Calculated properties

DFT-HSE06 gives Na<sub>2</sub>ThMoO<sub>6</sub> (space group #33) a calculated band gap of 4.28 eV.
DFT-r2SCAN predicts that Zr<sub>2</sub>IrPd<sub>2</sub>Cd<sub>2</sub> (space group #139) has a density of 10.60 g/cm³, an energy above competing phases of 49 meV/atom, a cohesive energy of 4.72 eV/atom and a states at Fermi level of 0.60 per eV per atom.
r2SCAN0 predicts that NaSr<sub>4</sub>GdYAl(BO<sub>3</sub>)<sub>6</sub> (space group #1) (remark: the magnetic order is undecided) has a largest atomic moment of 6.93 μB, a magnetisation of 0.22 T and a lead of parallel spins over the best other order of 0.0 meV per magnetic atom.
DFT-r2SCAN predicts that LaThB4C2 (space group R-3m) has a net magnetic moment of 0.00 μB/atom.
DFT-r2SCAN gives a (103) slab of TbCu2Si2 (space group I4/mmm) a work function of 4.19 eV.
DFT-r2SCAN gives Na<sub>4</sub>Mg<sub>4</sub>RhBi<sub>3</sub> (space group #12) a density of 4.70 g/cm³, an energy above competing phases of 166 meV/atom and a cohesive energy of 2.30 eV/atom.
DFT-HSE06 gives Cs<sub>2</sub>Ba<sub>2</sub>Zn<sub>3</sub>P<sub>4</sub> (space group #164) a calculated least direct gap of 0.50 eV and a calculated band gap with spin-orbit coupling of 0.48 eV.
HSE06 with spin-orbit coupling gives BeAl2C2 (space group P-4m2) a calculated band gap of 2.00 eV.
DFT-r2SCAN gives ThNiAuGaAl (space group #129) a bulk modulus of 126 GPa.
r2SCAN+rVV10 predicts that In (space group Pmmm) has a density of 7.25 g/cm³, an energy above competing phases of 16 meV/atom, a cohesive energy of 2.63 eV/atom and a states at Fermi level of 0.42 per eV per atom. Measurements on In (I4/mmm) find a cohesive energy of 243.3 kJ/mol (standard enthalpy of atomisation). Measurements on In (face-centred tetragonal, I4/mmm) find a density of 7.31 g/cm³ (293 K).
DFT-r2SCAN predicts that Hf<sub>2</sub>Zr<sub>2</sub>TiSi<sub>4</sub> (space group #92) has a density of 7.41 g/cm³, a cohesive energy of 6.20 eV/atom and a states at Fermi level of 0.562 per eV per atom.
DFT-r2SCAN predicts that the (100) surface plane of kyawthuite (bismuth antimonate) has a surface energy of 0.74 J/m2.
DFT-r2SCAN predicts that the (001) surface of Er3As5O12 (space group P1) (another cut) (remark: may be polar) has a surface energy of 0.85 J/m2.
r2SCAN+rVV10 gives thallium indium disulfide (space group #122) a formation energy of -0.64 eV/atom.
DFT-HSE06 gives Sr<sub>4</sub>Ga<sub>6</sub>O<sub>12</sub>(O<sub>2</sub>) (space group #160) a formation energy of -2.25 eV/atom.
DFT-HSE06 predicts that K<sub>4</sub>Ge<sub>3</sub>Si<sub>16</sub>B<sub>4</sub> (space group #218) has a calculated band gap of 1.74 eV.